Compound & Symmetry & System & Functional & Remark & Result \\
\hline
LaF$_{3}$ (0001) & - & ligand transfer F* + TaCl5 → Cl* + TaFCl4, which hands Cl to a top La atom (originally bonded to 9 F), A = 1.33 nm² per surface cell & ωB97M-V//r2SCAN+rVV10 & r2SCAN+rVV10 missed its lab check on barriers; a higher saddle may lie on the way; a lower path may exist; other bonds change too; the saddle may be that of another motion & activation energy from the adsorbed state 0.73 eV; transition-state energy vs. reactants at infinite separation -1.29 eV; reverse activation barrier relative to the adsorbed products 1.31 eV; E$_{a}$,overall (largest rise from any state to a later one, incl. desorption) 2.06 eV \\
Ir(111) (clean surface) & - & ordered monolayer of the carboxylic acid C9H18O2 (R-COOH → RCOO* + ½ H2, R = octyl), molecules packed at 3.93 per nm², 1 to a cell & rev-vdW-DF2 & this kind of calculation missed its lab check; such tilts were far too large & tilt angle of the tails relative to the surface normal 47 degrees \\
Si(100)-(2×1)-H with singly H-terminated dimer atoms & - & reaction Si-H* + Cu(acac)2 → Si-Cu(acac)* + Hacac (ligand exchange on a hydrogen-ended surface), lateral cell area of 1.18 nm² & transition-state theory on HSE06-D3(BJ)//r2SCAN+rVV10 & not checked against measurements; crowded by its periodic images & log10(k/s⁻¹) from the adsorbed state at 100 °C -5.4; log10(k/s⁻¹) from the adsorbed state at 200 °C -1.6; log10(k/s⁻¹) from the adsorbed state at 300 °C 1.0; log10(k/s⁻¹) from the adsorbed state at 400 °C 2.7 \\
amorphous In-Ga-Zn-O (In:Ga:Zn = 1:4:1) & - & Ga atom (bonded to 5 O at 1.89 to 2.05 Å), quenched sample no. 7, free of defects & HSE06 on r2SCAN geometries & such values missed their lab check; a learned potential made the glass & quadrupole interaction constant C_Q of the ⁷¹Ga nucleus 16.4 MHz \\
β-Si$_{3}$N$_{4}$(0001) surface with 6.0 NH$_{2}$/nm² and 6.0 NH/nm² & - & reaction N-H* + Ta(OEt)5 → N-Ta(OEt)4* + EtOH (first ligand exchange), lateral cell size 1.50 nm² & r2SCAN+rVV10 & not checked against measurements & adsorption energy E$_{ads}$ of the reactant (negative = exothermic) -1.46 eV; reaction energy after byproduct desorption, relative to the separated reactants -0.19 eV; reaction energy from isolated reactants to adsorbed products (before desorption) -0.78 eV; gaseous product desorption energy 0.59 eV \\
a shorted capacitor of polar (Pca21) Hf0.5Zr0.5O2 (111) between Rh(111) electrodes & - & 6 cation planes thick, ordered alloy, fcc Rh strained to fit the film, abrupt single-domain model, polarization counted from cubic fluorite, with 1/2 O removed and 1/2 F added for each outermost cation at its top interface, polarized toward the top interface & r2SCAN+rVV10 & the same calculation in HSE06 missed its lab check & electron Schottky barrier height with polarization pointing away from the interface 2.02 eV; electron injection barrier at the electrode to which the polarization points 1.99 eV; hole injection barrier at the electrode from which the polarization points away 2.54 eV; hole Schottky barrier height with polarization pointing toward the interface 2.57 eV \\
initially adsorbate-free CoSi$_{2}$(111) with an outermost Si-Co-Si trilayer, bearing 8.2 adsorbed I atoms per nm² & - & reaction 1/2 I2(g) → I(surface), A = 1.10 nm² per surface cell & r2SCAN+rVV10 & not checked against measurements & ΔE$_{r}$ averaged over coverage from 0 to this value -1.44 eV; average reaction energy from 3.6 per nm² to this coverage -1.27 eV \\
rutile TiO$_{2}$ & P4$_{2}$/mnm, tetragonal & Cu dopant on a Ti site (CuTi), M$_{tot}$ = 2 μ_B at q = -1, M$_{tot}$ = 1 μ_B at q = -2 & DD-r2SCAN & depends on the cell's size; such values missed their lab check & E(q = -1, R$_{eq}$ of q = -2) − E(q = -1, R$_{eq}$ of q = -1) 0.81 eV; Huang–Rhys factor for lattice relaxation after the charge-state change -2 → -1, evaluated in charge state -1 25; accepting-mode phonon energy ħΩ for charge state -1, along the -1/-2 configuration coordinate 25 meV; E(q = -2, R$_{eq}$ of q = -1) − E(q = -2, R$_{eq}$ of q = -2) 0.81 eV; Huang–Rhys factor for lattice relaxation after the charge-state change -1 → -2, evaluated in charge state -2 24; accepting-mode phonon energy ħΩ for charge state -2, along the -1/-2 configuration coordinate 25 meV \\